Q: What does DFT-r2SCAN give for ZnPt3Sr2As4 (space group P-4m2)?
A: The unscreened Drude plasma energy is 3.95 eV, the smallest eigenvalue of the unscreened plasma frequency tensor is 2.43 eV, the lowest volume plasmon energy Ep is 15.31 eV, the −Re(ε)/Im(ε) at a wavelength of 633 nm is 0.24, the solar absorptance αs (opaque) is 46 % and the T_vis of a 10 nm film is 44 %.

Q: What does DFT-r2SCAN give for Ru2MnMgC (space group P4/mmm)?
A: The unscreened Drude plasma energy is 3.13 eV, the lowest volume plasmon energy Ep is 15.95 eV, the solar absorptance αs (opaque) is 44 %, the T_vis of a 10 nm film is 27 % and the mean imaginary dielectric constant ε₂ due to interband transitions at wavelengths of 800 to 2500 nm is 36.

Task: estimate the DFT-r2SCAN result for Zr2SiAs3 (space group P-4m2).
Answer: unscreened Drude plasma energy 3.82 eV, smallest eigenvalue of the unscreened plasma frequency tensor 1.77 eV, lowest volume plasmon energy Ep 18.77 eV, solar absorptance αs (opaque) 48 %, T_vis of a 10 nm film 23 % and width of the energy range where the principal components of Re ε differ in sign 0.00 eV

Q: What does DFT-r2SCAN give for AlPdBa (space group Pbcm)?
A: The unscreened Drude plasma energy is 2.82 eV, the smallest eigenvalue of the unscreened plasma frequency tensor is 1.64 eV, the lowest volume plasmon energy Ep is 8.79 eV, the −Re(ε)/Im(ε) at a wavelength of 633 nm is 0.24, the solar absorptance αs (opaque) is 44 % and the T_vis of a 10 nm film is 29 %.